When Al adatom (single) on Al(111), top layer Al_3Ti in composition is calculated with r2SCAN+rVV10 (remark: the added element's arrangement is assumed), the nearest-neighbor Al distance at the lowest-energy site is 2.68 angstrom, the vertical adatom height in the most favourable adsorption site, referenced to the clean surface's outermost atom is 1.98 angstrom and the Hirshfeld spin moment (absolute value) of the adsorbed atom at its global-minimum adsorption site is 0.00 Bohr magnetons.